First-principles data

| compound | space group | theory | result |
|---|---|---|---|
| CaAg$_2$Ge$_2$ | I4/mmm, tetragonal | DFT-r2SCAN | field gradient Vzz (Ca) 0.83 ×10²¹ V/m²; field gradient's asymmetry (Ca) 0.00; quadrupole coupling size (Ca) 0.816 MHz; highest NQR line (Ca) 0.175 MHz; field gradient Vzz (Ag) -1.24 ×10²¹ V/m²; field gradient's asymmetry (Ag) 0.00 |
| NaZnF$_3$ | Pnma, orthorhombic | DFT-r2SCAN | field gradient Vzz (Na) -0.64 ×10²¹ V/m²; field gradient's asymmetry (Na) 0.53; quadrupole coupling size (Na) 1.61 MHz; highest NQR line (Na) 0.841 MHz; field gradient Vzz (Zn) 0.44 ×10²¹ V/m²; field gradient's asymmetry (Zn) 0.88 |
| Nb3SIBr6 | P3m1 | r2SCAN+rVV10 | field gradient Vzz (Nb) -11.6 ×10²¹ V/m²; field gradient's asymmetry (Nb) 0.02; quadrupole coupling size (Nb) 89.8 MHz; highest NQR line (Nb) 15.0 MHz; field gradient Vzz (S) -2.22 ×10²¹ V/m²; field gradient's asymmetry (S) 0.00 |
| NbFeP$_2$ | Pnma, orthorhombic | DFT-r2SCAN | field gradient Vzz (Nb) 2.61 ×10²¹ V/m²; field gradient's asymmetry (Nb) 0.32; quadrupole coupling size (Nb) 20.2 MHz; highest NQR line (Nb) 3.34 MHz; field gradient Vzz (Fe) -5.46 ×10²¹ V/m²; field gradient's asymmetry (Fe) 0.11 |
| Eu$_3$Gd(PO$_4$)$_4$ | Cm, monoclinic | DFT-r2SCAN | field gradient Vzz (Gd) -8.59 ×10²¹ V/m²; field gradient's asymmetry (Gd) 0.02; quadrupole coupling size (Gd) 264 MHz; highest NQR line (Gd) 132 MHz |
| Ba$_2$MgCu$_3$As$_4$ | P-4m2, tetragonal | DFT-r2SCAN | field gradient Vzz (Ba) 3.38 ×10²¹ V/m²; field gradient's asymmetry (Ba) 0.49; quadrupole coupling size (Ba) 19.3 MHz; highest NQR line (Ba) 10.0 MHz; field gradient Vzz (Mg) 0.11 ×10²¹ V/m²; field gradient's asymmetry (Mg) 0.00 |
| PdAgZn$_3$ | P2$_1$/m, monoclinic | DFT-r2SCAN | field gradient Vzz (Pd) -1.79 ×10²¹ V/m²; field gradient's asymmetry (Pd) 0.27; quadrupole coupling size (Pd) 28.5 MHz; highest NQR line (Pd) 8.43 MHz; field gradient Vzz (Ag) -2.32 ×10²¹ V/m²; field gradient's asymmetry (Ag) 0.49 |
| RaCuScS$_3$ | Cmcm, orthorhombic | DFT-r2SCAN | field gradient Vzz (Sc) 1.02 ×10²¹ V/m²; field gradient's asymmetry (Sc) 0.37; quadrupole coupling size (Sc) 5.41 MHz; highest NQR line (Sc) 1.14 MHz |
| V$_2$FeNi$_6$ | C2/m, monoclinic | DFT-r2SCAN | field gradient Vzz (V) 0.44 ×10²¹ V/m²; field gradient's asymmetry (V) 0.39; quadrupole coupling size (V) 0.549 MHz; highest NQR line (V) 0.116 MHz; field gradient Vzz (Fe) 0.96 ×10²¹ V/m²; field gradient's asymmetry (Fe) 0.67 |
| YAg(SeO$_4$)$_2$ | R-3, rhombohedral | DFT-r2SCAN | field gradient Vzz (Ag) 0.089 ×10²¹ V/m²; field gradient's asymmetry (Ag) 0.00; field gradient Vzz (Y) -2.88 ×10²¹ V/m²; field gradient's asymmetry (Y) 0.00; field gradient Vzz (Se) -6.54 ×10²¹ V/m²; field gradient's asymmetry (Se) 0.00 |
| CuVP$_2$S$_6$ | P1, triclinic | r2SCAN+rVV10 | field gradient Vzz (Cu) 5.18 ×10²¹ V/m²; field gradient's asymmetry (Cu) 0.19; quadrupole coupling size (Cu) 27.6 MHz; highest NQR line (Cu) 13.9 MHz; field gradient Vzz (V) -7.46 ×10²¹ V/m²; field gradient's asymmetry (V) 0.57 |
| MgSc$_4$S$_5$ | I4/m, tetragonal | DFT-r2SCAN | field gradient Vzz (Mg) 0.25 ×10²¹ V/m²; field gradient's asymmetry (Mg) 0.00; quadrupole coupling size (Mg) 1.21 MHz; highest NQR line (Mg) 0.364 MHz; field gradient Vzz (Sc) 0.17 ×10²¹ V/m²; field gradient's asymmetry (Sc) 0.65 |
| CaNiH$_3$BP$_2$O$_{10}$ | C2/c, monoclinic | r2SCAN+U | field gradient Vzz (Ca) -0.92 ×10²¹ V/m²; field gradient's asymmetry (Ca) 0.41; quadrupole coupling size (Ca) 0.911 MHz; highest NQR line (Ca) 0.192 MHz; field gradient Vzz (Ni) 1.01 ×10²¹ V/m²; field gradient's asymmetry (Ni) 0.45 |
| Ag$_5$ZnGa$_6$ | C2/m, monoclinic | DFT-r2SCAN | field gradient Vzz (Zn) -3.10 ×10²¹ V/m²; field gradient's asymmetry (Zn) 0.39; quadrupole coupling size (Zn) 9.13 MHz; highest NQR line (Zn) 2.66 MHz |
| SrLa$_2$SnC | P4/mmm, tetragonal | DFT-r2SCAN | field gradient Vzz (Sr) -16.3 ×10²¹ V/m²; field gradient's asymmetry (Sr) 0.00; quadrupole coupling size (Sr) 120 MHz; highest NQR line (Sr) 20.0 MHz; field gradient Vzz (La) -35.2 ×10²¹ V/m²; field gradient's asymmetry (La) 0.10 |
| Pd$_8$InSn$_2$ | C2/m, monoclinic | DFT-r2SCAN | field gradient Vzz (In) -6.60 ×10²¹ V/m²; field gradient's asymmetry (In) 0.07; quadrupole coupling size (In) 123 MHz; highest NQR line (In) 20.5 MHz; field gradient Vzz (Sn) 9.18 ×10²¹ V/m²; field gradient's asymmetry (Sn) 0.91 |